interstitial H near the nitrided SiO2/4H-SiC(11-20) interface (host a-SiO2, depth from interface 1: 2.3 Å, bonded neighbors: 1 N at q = +1, 1 Si at q = -1) was studied in r2SCAN (remark: one site in one model; shallow levels aren't counted; its depth differs with its charge), where its q(E_F = E_VBM), 4H-SiC equals 1 e and its equilibrium defect charge with E_F aligned to the bottom of the conduction band of 4H-SiC equals -1 e.